tetragonal-phase ZrO2 with space group P42/nmc, epitaxially strained to the (101) plane of the polar phase at -2% biaxial strain, in its own lowest-energy orientation by DFT-PBEsol (remark: not checked against measurements) → mean electronic dielectric constant 5.58
monoclinic ZrO2 of space group P21/c doped with La at a 3.12% cation-site fraction and Cl at a 1.56% anion-site fraction, σ = 0, single SQS configuration, Zr31LaO63Cl by DFT (LDA) (remark: not checked against measurements) → mean electronic dielectric constant 5.34
P42/nmc tetragonal ZrO2:N (3.12% of anion sites) with charge-compensating V_O (1.56% of O sites), pseudomorphic to the polar phase's (001) plane biaxially strained by 0%, adopting its own minimum-energy orientation, Zr32O61N2 cell by DFT-r2SCAN (remark: not checked against measurements) → mean electronic dielectric constant 5.15
Al–Y co-doped polar o-phase ZrO2 (Pca2_1) with Al on 3.12% and Y on 3.12% of cation sites, compensated by vacancies on 1.56% of O sites, σ = 0, single SQS configuration, Zr30AlYO63 by r2SCAN+rVV10 (remark: not checked against measurements) → mean electronic dielectric constant 4.93
monoclinic (P21/c) HfO2 with Si on 18.8% of the cation sites, stress-free, one quasi-random Hf26Si6O64 cell by DFT-r2SCAN (remark: not checked against measurements; the monoclinic phase is strongly distorted) → mean electronic dielectric constant 4.35
tetragonal P42/nmc Hf0.5Zr0.5O2 with Si substituting 3.12% of the cations, σ = 0, single SQS configuration, Zr16Hf15SiO64 by r2SCAN+rVV10 (remark: not checked against measurements) → mean electronic dielectric constant 4.89
polar orthorhombic (Pca21) ZrO2 with La on 12.5% of the cation sites and compensating vacancies on 3.12% of the O sites, with the dopants clustered on neighbouring sites, stress-free, Zr28La4O62 cell by r2SCAN+rVV10 (remark: not checked against measurements; the polar phase is strongly distorted) → mean electronic dielectric constant 4.94
Ga/V co-doped tetragonal ZrO2 (P42/nmc) with 6.25% Ga and 6.25% V on the cation sites, σ = 0, single SQS configuration, Zr28Ga2V2O64 by DFT-HSE06 (remark: not checked against measurements; the tetragonal cell is distorted, and is tetragonal only on average) → mean electronic dielectric constant 4.69
t-ZrO2:Nd (P42/nmc) with 18.8% Nd on the cation sublattice and 4.69% charge-compensating V_O on the O sublattice, σ = 0, single SQS configuration, Zr26Nd6O61 by DFT-r2SCAN (remark: not checked against measurements; the tetragonal cell is distorted, and is tetragonal only on average; nearer to cubic than to tetragonal) → mean electronic dielectric constant 4.89
t-ZrO2:Ga (P42/nmc) with 6.25% Ga on the cation sublattice and 1.56% charge-compensating V_O on the O sublattice, ε_xx = ε_yy = +1% referred to the polar phase's (001) plane, this phase's own lowest-energy orientation, one SQS realization, Zr30Ga2O63 by r2SCAN+rVV10 (remark: not checked against measurements; the tetragonal cell is distorted, and is tetragonal only on average) → mean electronic dielectric constant 4.95
aluminum–gallium co-doped tetragonal Hf0.5Zr0.5O2 (P42/nmc), on 3.12% and 3.12% of cation sites respectively, with 1.56% of O sites vacant as compensation, σ = 0, single SQS configuration, Hf15Zr15AlGaO63 by r2SCAN+rVV10 (remark: not checked against measurements; the tetragonal cell is distorted, and is tetragonal only on average; the cell is held, and may deform if free; the atoms moved further after the cell was relaxed, which leaves some stress) → mean electronic dielectric constant 4.82
monoclinic (P21/c) HfO2 with Sn on 25% of the cation sites, stress-free, one quasi-random Hf24Sn8O64 cell by DFT (LDA) (remark: not checked against measurements) → mean electronic dielectric constant 4.95
50% Zr-substituted polar orthorhombic HfO2 (Pca21) with layer-by-layer dopant filling of adjacent cation planes normal to b, fully relaxed Hf16Zr16O64 supercell by DFT-PBEsol (remark: not checked against measurements) → mean electronic dielectric constant 5.33
polar orthorhombic (Pca21) ZrO2 with Mg on 6.25% of the cation sites and compensating vacancies on 3.12% of the O sites, (001) film at +2% biaxial strain, one quasi-random Zr30Mg2O62 cell by r2SCAN+rVV10 (remark: not checked against measurements) → mean electronic dielectric constant 4.87
monoclinic (P21/c) ZrO2 with Ta on 6.25% of the cation sites and N on 3.12% of the anion sites, stress-free, one quasi-random Zr30Ta2O62N2 cell by DFT (LDA) (remark: not checked against measurements) → mean electronic dielectric constant 5.48
monoclinic (P21/c) HfO2 with Si on 12.5% of the cation sites, stress-free, one quasi-random Hf28Si4O64 cell by DFT-HSE06 (remark: not checked against measurements; the monoclinic phase is strongly distorted) → mean electronic dielectric constant 4.14
Ti-doped polar orthorhombic HfO2 (Pca2₁) with Ti on 9.38% of cation sites, σ = 0, single SQS configuration, Hf29Ti3O64 by DFT-r2SCAN (remark: not checked against measurements) → mean electronic dielectric constant 4.88
polar orthorhombic (Pca21) Hf0.5Zr0.5O2 with Ca on 6.25% of the cation sites and compensating vacancies on 3.12% of the O sites, σ = 0, single SQS configuration, Hf15Zr15Ca2O62 by DFT-r2SCAN (remark: not checked against measurements) → mean electronic dielectric constant 4.73
polar orthorhombic (Pca21) HfO2 with Pr on 12.5% of the cation sites and compensating vacancies on 3.12% of the O sites, σ = 0, single SQS configuration, Hf28Pr4O62 by DFT-r2SCAN (remark: not checked against measurements; the polar phase is strongly distorted) → mean electronic dielectric constant 4.62
P42/nmc HfO2 containing 3.12 cation% Si and non-compensating O vacancies on 3.12% of the O sublattice, σ = 0, single SQS configuration, Hf31SiO62 by DFT-HSE06 (remark: not checked against measurements; the tetragonal cell is distorted, and is tetragonal only on average; the cell is held, and may deform if free) → mean electronic dielectric constant 4.65
Ga- and Ta-codoped o-Hf0.5Zr0.5O2 (Pca2₁), Ga at 12.5% and Ta at 12.5% of the cation sublattice, σ = 0, single SQS configuration, Hf12Zr12Ga4Ta4O64 by DFT-PBEsol (remark: not checked against measurements) → mean electronic dielectric constant 5.37
tetragonal-phase HfO2 with space group P42/nmc, epitaxially strained to the (111) plane of the polar phase at -3% biaxial strain, in its own lowest-energy orientation by r2SCAN+rVV10 (remark: not checked against measurements; the tetragonal cell is distorted, and is tetragonal only on average) → mean electronic dielectric constant 4.52
Hf0.5Zr0.5O2 with the monoclinic P21/c structure, Mn acceptors on 9.38% of the cation sublattice, O-site vacancies (4.69%) providing charge compensation, σ = 0, single SQS configuration, Zr15Hf14Mn3O61 by DFT (LDA) (remark: not checked against measurements) → mean electronic dielectric constant 5.23
Al–Gd co-doped polar o-phase Hf0.5Zr0.5O2 (Pca2_1) with Al on 6.25% and Gd on 6.25% of cation sites, compensated by vacancies on 3.12% of O sites, σ = 0, single SQS configuration, Hf14Zr14Al2Gd2O62 by DFT-PBEsol (remark: not checked against measurements) → mean electronic dielectric constant 5.16